DFT results

formula	symmetry	method	result	measured
Sr2CaO3	P-3m1	r2SCAN+rVV10	calculated energy gap 3.80 eV	-
NaAgGeF$_6$	P$\bar{3}$1c	DFT-HSE06	calculated energy gap 4.80 eV	-
Tl3NbS4	Pnma	DD-r2SCANH with spin-orbit coupling	calculated energy gap 3.14 eV	Tl3NbS4 (I-43m): band gap = 2.58 eV
Eu3F7	P63/m	DFT-r2SCAN	ΔE$_f$ -4.16 eV per atom	-